Task: estimate the ωB97M-V/SMD//B3LYP-D4 result for aqueous acid attack by H$_3$O⁺ on cluster-modeled SiO$_2$ (Si(OSiH$_3$)(OH)$_2$-OH) with hydrolytic Si-O bond rupture (with 3 extra explicit water molecules and 1 M etchant, via an associative route) (remark: this method missed its lab check; the change with temperature is unreliable; probably too high, as the hydronium must stay beside the bond).
Answer: activation free energy at 80 °C (largest rise from the reactants or any earlier minimum) 82.9 kJ mol⁻¹, decadic logarithm of the Eyring–Polanyi rate per bond in s⁻¹ at 80 °C with etchant at 1 mol dm⁻³ 0.6, activation free energy at 160 °C (largest rise from the reactants or any earlier minimum) 99.6 kJ mol⁻¹ and decadic logarithm of the Eyring–Polanyi rate per bond in s⁻¹ at 160 °C with etchant at 1 mol dm⁻³ 0.9